Calculated properties

crystal  space group  functional  result
rhombohedral NiFe3Sb12  #148  DFT-r2SCAN  states at Fermi level with spin-orbit coupling 0.11 per eV per atom
Ba2Ag3AuSb4  P-4m2  r2SCAN+rVV10  states at Fermi level with spin-orbit coupling 0.34 per eV per atom
CaLa6Te8  Fm-3m  r2SCAN+rVV10  states at Fermi level with spin-orbit coupling 0.34 per eV per atom
monoclinic Nb4Hf2C3S3  #15  DFT-r2SCAN  states at Fermi level with spin-orbit coupling 0.29 per eV per atom; cohesive energy with spin-orbit coupling 6.90 eV/atom
monoclinic TcHgF5  #15  DFT-r2SCAN  states at Fermi level with spin-orbit coupling 0.14 per eV per atom
monoclinic BiSnPd2Ba  #11  r2SCAN+rVV10  states at Fermi level with spin-orbit coupling 0.39 per eV per atom
cubic Pd6Bi4O19  #197  DFT-r2SCAN  states at Fermi level with spin-orbit coupling 0.47 per eV per atom
Sr3Cu2Sn4  C2/m  DFT-r2SCAN  states at Fermi level with spin-orbit coupling 0.47 per eV per atom
Ru4RhPt4  I4/mmm  DFT-r2SCAN  states at Fermi level with spin-orbit coupling 0.93 per eV per atom; cohesive energy with spin-orbit coupling 5.61 eV/atom
triclinic Bi4MgP8O28  #1  DFT-r2SCAN  states at Fermi level with spin-orbit coupling 0.21 per eV per atom
Ni3Ir  R-3m  DFT-r2SCAN  states at Fermi level with spin-orbit coupling 1.23 per eV per atom; cohesive energy with spin-orbit coupling 4.97 eV/atom
monoclinic Mo2TaTe6  #12  r2SCAN+rVV10  states at Fermi level with spin-orbit coupling 0.20 per eV per atom